Simulation summary

Formula & Case & Method & Remark & Result \\
\hline
clean tungsten (110) surface & reaction MoCp2H2 → C10H11Mo* + H* (by C-H scission; MoCp2H2 = bis(cyclopentadienyl)dihydridomolybdenum) at a full inhibitor layer of butanethiol (bound by BuSH → C4H9S* + ½ H2; 6.1 per nm²), cell footprint 1.48 nm² & rev-vdW-DF2//r²SCAN+rVV10 & not checked against measurements; from a constrained structure, not a true saddle & TS energy relative to separated reactants 5.95 eV; activation barrier relative to the adsorbed state 6.27 eV \\
dried amorphous SiO2, with strained, exposed Si and 1.4 free OH per nm² & reaction O-H* + RuCp2 → O-Ru(C5H5)* + CpH (RuCp2 = bis(cyclopentadienyl)ruthenium), 1.45 nm² cell, gas at 10 Pa & transition-state theory on ωB97M-V//r²SCAN+rVV10 & r2SCAN+rVV10 missed its lab check on sticking probabilities; one patch of a glass that a learned potential made; the slab has a lower form & Arrhenius activation energy at 250 °C, relative to the adsorbed state 2.19 eV; log10 of the rate constant from the adsorbed state in s⁻¹ at 250 °C -9.0; log10(k_−1/s⁻¹) for the reverse step at 250 °C 6.3; decadic logarithm of the reaction probability per incident molecule at 250 °C -18.9 \\
bare TiN(100) & reaction [C2H6N]* + Ru(cymene)(chd) → [C2H6N]Ru(cymene)* + chd (Ru(cymene)(chd) = (1,3-cyclohexadiene)(p-cymene)ruthenium) at a full inhibitor layer of bis(dimethylamino)dimethylsilane (bound by SiMe2(NMe2)2 → SiC4H12N* + C2H6N*; 1.1 per nm²), 1.78 nm² cell, gas at 10 Pa & transition-state theory on r²SCAN+rVV10 & not checked against measurements; from a constrained structure, not a true saddle; with estimated vibrations & log10(ν / s⁻¹) of the reaction out of the adsorbed state at 250 °C 12.6; log10 of the rate constant from the adsorbed state in s⁻¹ at 250 °C -14.7 \\
amorphous HfO$_{2}$ surface with an OH density of 6.7 nm⁻² & HfCl4 adsorbed on a full inhibitor layer of 1,2-ethanedithiol (bound by ethanedithiol + OH* → C2H5S2* + H2O; 3.3 per nm²), less one molecule per cell,, cell footprint 1.19 nm² & transition-state theory on optB88-vdW//r²SCAN+rVV10 & not checked against measurements; one patch of a glass that a learned potential made; with estimated vibrations & molecular desorption activation energy from the local Arrhenius slope at 250 °C 1.34 eV; log10 k$_{des}$ (k$_{des}$ in s⁻¹) for desorption of the intact molecule at 150 °C 1.7; log10 k$_{des}$ (k$_{des}$ in s⁻¹) for desorption of the intact molecule at 250 °C 4.8; log10 k$_{des}$ (k$_{des}$ in s⁻¹) for desorption of the intact molecule at 350 °C 6.8 \\